Computed values

compound, symmetry, system, method, remark, result, observed
hcp Ru, -, "(0001) surface, thickness t = 12.9 Å", DFT (PBEsol), -, density of states within about 0.2 eV of the Fermi energy 0.965 states/eV per atom, -
AuCuSn, -, "(001)-oriented slab, ≈13 Å thick, Sn → In substitution at the outermost Sn sites", DFT (PBEsol), -, mean distance to the closest neighbouring atom 2.693 Å; thickness between the outermost atoms 10.28 Å; distance from a substituent to the closest unsubstituted atom of the slab 2.813 Å, -
tetragonal InN2Y, P4/mmm, "(1 1 0) surface, thickness t = 11.9 Å", DFT (PBE), doubtful: it includes the strain energy of another functional's geometry, γ_surf 0.73 J/m^2, -
trigonal AlInN3Sc, P3m1, "neutral antisite Al on the In sublattice, vs. pure elements, 24 atoms/cell", PET-OMat-S (machine-learned potential), -, defect formation enthalpy ΔHf -2.56 eV, -
monoclinic Pt2SSe3, Pm, "nanosheet, 1 layer thick", rev-vdW-DF2, -, theoretical Eg 1.35 eV, -
rhombohedral Mg2O7Zn5, R3m, "Cu substitutional on Zn (site 5 of 5), 1 of 15 replaced", hybrid DFT (HSE06), "doubtful: the step to a band edge, which was taken from another method's bands, may not hold here", theoretical largest spacing between adjacent energy levels near the Fermi level 2.352 eV; theoretical occupied-unoccupied gap 2.352 eV, -
hexagonal INi2Pr2, P63/mmc, -, DFT (PBE), -, ΔHf -0.74 eV per atom, -
orthorhombic NbO4Sb, Pmn21, -, PBE+D3(BJ), -, mass per unit volume 5.049 g/cm³; mean distance to the closest neighbouring atom 1.917 Å; lattice parameter along the a axis 3.940 Å; lattice constant b 7.490 Å; unit cell dimension c 6.211 Å; average distance from Sb to its 4 nearest neighbors 2.127 Å, "NbO4Sb (stibiocolumbite, Pna21): density 5.68 g/cm³ (calculated from unit cell, X-ray)"
MgZn2S3, P3m1, "(11-20) surface, 7.7 Å film", hybrid DFT (HSE06), -, EA 2.96 eV, -
trigonal GaInSe2, P-3m1, "nanosheet, 1 layer thick", r2SCAN+D4, -, theoretical minimum direct band gap 2.098 eV, -
Cu3Au-type Ir3Ta, -, "(1 1 1) surface, thickness t = 9.1 Å", WC, -, density of states within about 0.2 eV of the Fermi energy 0.825 states/eV per atom, -
monoclinic GeNiPtSi, P21/m, -, DFT (PBEsol), -, ΔHf -0.55 eV per atom, -
Al3PAs2, P3m1, "neutral Al vacancy (next to 4 As), 24-atom cell, from the pure elements", revPBE+D3(BJ), doubtful, defect formation enthalpy ΔHf 3.72 eV, -
cubic BLi2Pt3, P4332, "(0 0 1) surface, thickness t = 5.1 Å", r2SCAN+rVV10, -, density of states within about 0.2 eV of the Fermi energy 0.286 states/eV per atom, -
rock-salt HfN, Fm-3m, "(1 1 0) surface, thickness t = 6.4 Å", DFT (PBE), -, mean distance to the closest neighbouring atom 2.191 Å; geometric slab thickness excluding atomic radii 4.690 Å; minimum interatomic distance 2.181 Å, -
triclinic Al6Ga4InN12Sc, P1, -, DFT (r2SCAN), -, "energy of mixing ΔE_mix (reference states: InGa2Al3N6 and ScGa2Al3N6, both in space group Cm) -1.995 meV/atom", -